Calculated properties

Crystal & Case & Functional & Hirshfeld charge on the less positive Si at the reaction site in the product [e] & Hirshfeld charge on the more positive Si at the reaction site in the product [e] \\
\hline
gas-phase reaction Si(CH3)2(N(CH3)2)2 + cyclo[CH2SiH2CH2SiH2] → Si(CH3)2(N(CH3)2)(CH2SiH2CH2SiH2N(CH3)2) & second reactant: a molecular model of a carbosilane ring of two Si; surface modeled: a low-k organosilicate & ωB97X-D3(BJ) & 0.36 & 0.41 \\